Calculated properties

Ir(C2H4)2(acac)/O3 thermal ALD of Ir on Ir(111) with an additional H2 pulse at the end of each cycle, doses: 10 Pa for 2 s then 100 Pa for 10 s then 100 Pa for 10 s, with 5 s purges, acac: acetylacetonate
functional: a mean-field microkinetic model on optB88-vdW//rev-vdW-DF2 (worse than guessing on published processes)
remark: this model missed its lab check; the model has no sink for the precursor's carbon, so any that stays limits growth; unlimited, CVD-like growth from an endless supply of gas, with solid C favoured; the outcome rests on a by-product's vapour pressure, which is very unsure
net Ir growth per cycle (400 °C): 1.6 atoms/nm²

thermal ALD of IrSi on Si-terminated IrSi(011) (axes b < a < c) from Ir(acac)3, then SiCl4, then H2, doses: 10 Pa for 2 s then 100 Pa for 10 s then 100 Pa for 10 s, with 5 s purges, acac: acetylacetonate
functional: a mean-field microkinetic model on RPBE//rev-vdW-DF2 (worse than guessing on published processes)
remark: this model missed its lab check; growth from the precursor alone may be false; the model has no sink for the precursor's carbon, so any that stays limits growth; no growth of IrSi; that may be false, as this functional puts deposition too far uphill
net Ir growth per cycle (100 °C): 0.00 atoms/nm²
net Si growth per cycle (100 °C): 0.00 atoms/nm²
net Ir growth per cycle (200 °C): 0.00 atoms/nm²
net Si growth per cycle (200 °C): 0.00 atoms/nm²
net Ir growth per cycle (300 °C): 0.00 atoms/nm²
net Si growth per cycle (300 °C): 0.00 atoms/nm²